Simulation summary

Task: estimate the r2SCAN result for N substituting for S in Rb2Cu2STe [Amm2] (1 in 6).
Answer: ΔE_sub 3.84 eV

Q: What does WC give for manganese-site magnesium (Mg(Mn)) in Mn₂Co₄AlGe [R3̄m] (1 in 8) (remark: doubtful: it includes the strain energy of another functional's geometry)?
A: The ΔE_sub is 0.68 eV.

Task: estimate the PET-OMAD-S (machine-learned potential) result for Si substituting for Ga (5-fold site) in Sr2MgGa3Al4 [C222] (1 in 9).
Answer: ΔE_sub 0.16 eV

Task: estimate the HSE06 result for copper-site rhodium (Rh(Cu)) in cuprite dicopper oxide (1 in 16).
Answer: ΔE_sub 1.13 eV

Q: What does SevenNet-0 (machine-learned potential) give for Au substituting for Al in TiCu2Al [Fm-3m] (1 in 8)?
A: The ΔE_sub is 0.22 eV.

Q: What does SG4 give for gallium-site lead (Pb(Ga)) (site 1 of 2) in InGa₂Al₃Sb₆ [Pm] (1 in 8) (remark: doubtful: it includes the strain energy of another functional's geometry)?
A: The ΔE_sub is 1.09 eV.

Task: estimate the PBEsol result for Li substituting for Sc in rock-salt ScN [Fm-3m] (1 in 16).
Answer: ΔE_sub 5.82 eV

Q: What does r2SCAN give for magnesium-site lithium (Li(Mg)) in Mg₂Sc₃Cu [P4/mmm] (1 in 8)?
A: The ΔE_sub is 0.55 eV.

Q: What does PET-OMat-S+D3(BJ) (machine-learned potential) give for sulfur-site phosphorus (P(S)) in CsLiFeS₂ [Cmme] (1 in 12)?
A: The ΔE_sub is 1.59 eV.

Q: What does PBEsol give for zinc-site mercury (Hg(Zn)) (6-fold site) in TaZn₂ [P6₃/mmc] (1 in 24)?
A: The ΔE_sub is 0.92 eV.

Q: What does r2SCAN give for tin-site zinc (Zn(Sn)) (site 3 of 3) in ScFe₆Sn₆ [P6/mmm] (1 in 18) (remark: doubtful)?
A: The ΔE_sub is 0.36 eV.

Task: estimate the MACE-MPA-0 (machine-learned potential) result for oxygen-site arsenic (As(O)) (site 1 of 4) in zinc silicate-V [Imma] (1 in 16).
Answer: ΔE_sub 7.38 eV

Task: estimate the LDA result for iridium-site nickel (Ni(Ir)) in MgIrCuAl [F4̄3m] (1 in 8) (remark: doubtful: it includes the strain energy of another functional's geometry).
Answer: ΔE_sub 0.64 eV

Task: estimate the MACE-MPA-0 (machine-learned potential) result for carbon-site oxygen (O(C)) (site 2 of 2) in Zr₅C₄N [C2/m] (1 in 12).
Answer: ΔE_sub -4.14 eV

Q: What does N12 give for cadmium-site copper (Cu(Cd)) (site 2 of 2) in Ba₂Cd₂As₃ [C2/m] (1 in 12) (remark: doubtful: it includes the strain energy of another functional's geometry)?
A: The ΔE_sub is 0.52 eV.

Task: estimate the PET-OMAD-S (machine-learned potential) result for silicon-site antimony (Sb(Si)) in La₃CuAl₃Si₂ [P31m] (1 in 6).
Answer: ΔE_sub -0.33 eV

Q: What does r2SCAN+rVV10 give for tin-site lithium (Li(Sn)) in 2H-tin(IV) sulfide [P3̄m1] (1 in 9)?
A: The ΔE_sub is 2.69 eV.

Task: estimate the PET-OMat-S (machine-learned potential) result for vanadium-site titanium (Ti(V)) in Ca₂VIr₃ [P6₃/mmc] (1 in 6).
Answer: ΔE_sub -0.90 eV

Task: estimate the HSE06 result for lanthanum-site strontium (Sr(La)) in La₂NiAl₄Ge₂ [I4/mmm] (1 in 8).
Answer: ΔE_sub 0.94 eV

Q: What does PBEsol give for hafnium-site titanium (Ti(Hf)) in HfNbNiGe₂ [C2/m] (1 in 6)?
A: The ΔE_sub is 0.24 eV.

Task: estimate the HSE06 result for platinum-site aluminum (Al(Pt)) in Pt₂In₃ [P3̄m1] (1 in 12) (remark: doubtful: it includes the strain energy of another functional's geometry).
Answer: ΔE_sub 1.97 eV

Q: What does r2SCAN give for gallium-site lithium (Li(Ga)) in Hf₅Ga [Cmmm] (1 in 6)?
A: The ΔE_sub is 2.07 eV.

Q: What does PBEsol give for tellurium-site phosphorus (P(Te)) in InTeS [Cmcm] (1 in 12)?
A: The ΔE_sub is 0.35 eV.

Q: What does SevenNet-0 (machine-learned potential) give for Al substituting for Zn in Cu2ZnSiSSe3 [Cm] (1 in 4)?
A: The ΔE_sub is -0.16 eV.

Task: estimate the PBEsol result for nickel-site cobalt (Co(Ni)) in MoNiCu₂ [P4mm] (1 in 8).
Answer: ΔE_sub 0.37 eV

Q: What does r2SCAN+rVV10 give for germanium-site silicon (Si(Ge)) in Pd₆Ge₂As [P31m] (1 in 12) (remark: doubtful: it includes the strain energy of another functional's geometry)?
A: The ΔE_sub is -0.34 eV.

Q: What does r2SCAN+rVV10 give for copper-site zinc (Zn(Cu)) in CsCu₃O₂ [P3̄m1] (1 in 18) (remark: doubtful: it includes the strain energy of another functional's geometry)?
A: The ΔE_sub is 1.01 eV.

Task: estimate the r2SCAN result for indium-site lutetium (Lu(In)) (site 1 of 2) in c-indium sesquioxide (1 in 16).
Answer: ΔE_sub -4.73 eV

Task: estimate the PBEsol result for copper-site germanium (Ge(Cu)) in LaCuO₃ [R3̄c] (1 in 8) (remark: doubtful).
Answer: ΔE_sub -3.48 eV

Task: estimate the WC result for Cu substituting for Mn in Hf2MnRh [P4/mmm] (1 in 8) (remark: doubtful: it includes the strain energy of another functional's geometry).
Answer: ΔE_sub 0.57 eV

Q: What does r2SCAN+SOC give for gallium-site arsenic (As(Ga)) (site 1 of 2) in hexagonal gallium sesquisulfide (1 in 12) (remark: doubtful: it includes the strain energy of another functional's geometry)?
A: The ΔE_sub is 2.54 eV.

Task: estimate the HSE06 result for vanadium-site molybdenum (Mo(V)) in Y₂VIr₃ [R3̄m] (1 in 4).
Answer: ΔE_sub 0.84 eV